With DFT (r2SCAN), we obtain for the (100) facet of Ti8Si (I4/mmm) (12.9 Å thick) an E_vac − E_F of 3.65 eV.

With DFT-PBEsol, we obtain for a film, in (110) orientation, of Al3Rh2Ti (film thickness ~8 Å, plane indexed on the ordered lattice) an E_vac − E_F of 4.56 eV.

With DFT-PBEsol, we obtain for the (010) facet of Ga2Ta4N (Pbam) (14.7 Å thick) an E_vac − E_F of 4.39 eV.

Calculations on the (100) facet of Nb3Ge2 (P4/mbm) (10.2 Å thick) with HSE03 yield an E_vac − E_F of 4.26 eV.

Calculations on the (001) facet of NbVO4 (I41/a) (7.6 Å thick) with WC yield an E_vac − E_F of 4.63 eV.

Calculations on the (110) surface of Mg2Y3Au2AgIn (Amm2) (7.7 Å film) with DFT (r2SCAN) yield an E_vac − E_F of 3.42 eV.

With DFT-PBEsol, we obtain for the (001) facet of BiAgSr (P4/nmm) (7.5 Å thick) an E_vac − E_F of 2.50 eV.

With rVV10, we obtain for a 2D sheet of MoZrTi2Te8 (P2/m) (2-layer stack) (remark: not the ground state) an E_vac − E_F of 4.96 eV.

Calculations on the (010) facet of InZn2Y8 (C2/m) (7.7 Å thick) with optPBE-vdW yield an E_vac − E_F of 3.40 eV.

Calculations on the (11-20) facet of InAuSb (P3m1) (6.1 Å thick) with DFT (LDA) yield an E_vac − E_F of 4.61 eV.

Calculations on the (110) surface of Nb5V (C2/m) (12.2 Å film) with hybrid DFT (HSE06) yield an E_vac − E_F of 3.54 eV.

Calculations on the (101) facet of Ga2InTe4 (I-42m) (16.3 Å thick) with DFT (r2SCAN) yield an E_vac − E_F of 5.22 eV.

With vdW-DF-C09, we obtain for the (110) surface of YTi2Co3 (P4/mmm) (10.5 Å film) an E_vac − E_F of 3.17 eV.

With HSEsol, we obtain for the (010) surface of Ca3YHf2As6 (C2/m) (17.8 Å film) an E_vac − E_F of 4.75 eV.

Calculations on the (110) facet of Ni4Si (I4/m) (3.8 Å thick) with hybrid DFT (HSE06) yield an E_vac − E_F of 4.76 eV.

With HSE03, we obtain for the (10-10) surface of ScCo2 (P63/mmc) (8.2 Å film) an E_vac − E_F of 3.49 eV.